When the (001) surface of La2NiO4 (Cmce) (ending in half a plane of O over O, from the bulk band edges) is calculated with r2SCAN+U, the ionization energy is 4.98 eV.

When a (0001)-oriented TmNaS$_{2}$ surface (R-3m) (outermost layer a half-occupied layer of Na, subsurface S, from the bulk band edges) is calculated with r2SCAN (remark: 4f levels left out), the ionization energy is 3.26 eV.

We ran HSE06 on the (11-1) surface of BaCaCuO3 (C2/m) (ending in Ca over 2 O, from the bulk band edges) and found that its ionization energy is 4.09 eV.

When a (11-20)-oriented SnCr$_{2}$ZnO$_{6}$ surface (R3) (outermost layer O, subsurface O, O and ZnCr$_{2}$Sn, from the bulk band edges) is calculated with r2SCAN+U, the ionization energy is 6.75 eV.

We ran HSE06 on the (001) surface of BiSbTe3 (P2/m) (ending in 2 Te over BiSb, from the bulk band edges) and found that its ionization energy is 5.00 eV.

We ran HSE06 on a (100)-oriented In$_{3}$Cu$_{3}$SiSe$_{8}$ surface (P-4) (outermost layer a half-occupied layer of CuIn$_{2}$, subsurface 2 Se, from the bulk band edges) and found that its ionization energy is 5.84 eV.

When a (10-1)-oriented Sc$_{2}$Ba$_{2}$O$_{5}$ surface (C2/c) (outermost layer ScO, subsurface O, from the bulk band edges) is calculated with HSE06, the ionization energy is 6.15 eV.

When a (100)-oriented CuNa$_{2}$As surface (Cmcm) (outermost layer Na, subsurface CuAs, from the bulk band edges) is calculated with r2SCAN, the ionization energy is 2.39 eV.

We ran HSE06 on the (101) surface of Mg2NiO3 (Immm) (ending in MgO over NiO, from the bulk band edges) and found that its ionization energy is 5.57 eV.

We ran r2SCAN+rVV10 on a (11-20)-oriented Al$_{4}$CdSb$_{4}$S surface (R3m) (outermost layer Al4CdSb4S, subsurface Al4CdSb4S, from the bulk band edges) and found that its ionization energy is 5.06 eV.

When the (01-15) surface of Zr2Ru3Sb2 (R3m) (ending in Sb over Ru, from the bulk band edges) is calculated with HSE06, the ionization energy is 4.22 eV.

When a (001)-oriented GaIn$_{3}$N$_{4}$ surface (Cm) (outermost layer a half-occupied layer of In, subsurface In and N, from the bulk band edges) is calculated with HSE06, the ionization energy is 4.88 eV.

We ran r2SCAN on a (100)-oriented MoEuO$_{4}$F surface (P2$_{1}$/c) (outermost layer O, subsurface a half-occupied layer of O, Mo, O and O, from the bulk band edges) and found that its ionization energy is 9.06 eV.

When a (11-1)-oriented IrBa$_{3}$O$_{6}$ surface (C2/m) (outermost layer O, subsurface Ba, from the bulk band edges) is calculated with r2SCAN, the ionization energy is 3.58 eV.

We ran HSE06 on a (101)-oriented Sr$_{2}$BN$_{2}$Cl surface (Pnma) (outermost layer Sr, subsurface N, Cl and B, from the bulk band edges) and found that its ionization energy is 3.64 eV.

When a (110)-oriented ScY$_{3}$O$_{6}$ surface (Cmc2$_{1}$) (outermost layer O, subsurface YO, from the bulk band edges) is calculated with r2SCAN, the ionization energy is 5.43 eV.